Computed values

Within DFT (r2SCAN), La-123 (Cu₃LaBa₂O₇) is found to have a ρ of 6.64 g/cm^3, a ΔE vs. competing phases of 5 meV per atom, an atomization energy per atom of 5.07 eV per atom and a D(EF) of 0.23 per eV per atom. ScTiO [P4/nmm] was studied in DFT (r2SCAN), where its largest site-resolved magnetic moment equals 0.59 μ_B, its spontaneous magnetization equals 0.00 T, its absolute value of the spin polarization at EF equals 0.00 % and its E(lowest non-FM order) − E(FM) equals -32 meV per magnetic atom. Within r2SCAN+rVV10, Mo₁₁OsHf₆O₄₈ [#8] (remark: the magnetic order is undecided) is found to have a largest site-resolved magnetic moment of 0.65 μ_B, a spontaneous magnetization of 0.02 T and an E(lowest non-FM order) − E(FM) of 0.0 meV per magnetic atom. NbCaO₄(010) surface [#2] was studied in r2SCAN+rVV10, where its ionisation potential from a semi-local functional equals 4.63 eV and its semilocal electron affinity χ = E_vac − EC equals 1.13 eV. NbCr₇Cs₂₄O₂₈ [#1] was studied in hybrid DFT (HSE06), where its atomic volume equals 24 Å³ per atom. Rh₂Ge₃(0001) surface [#194] was studied in DFT (r2SCAN), where its surface energy σ equals 1.0 J/m^2. Within DFT (r2SCAN), body-centered tetragonal NbO₂(101) surface [#88] (remark: perhaps lowered by a distortion) is found to have a surface energy σ of 1.3 J/m^2. BeAg₂SiSe₄ [#82] was studied in hybrid DFT (HSE06), where its calculated band-gap energy equals 2.5 eV.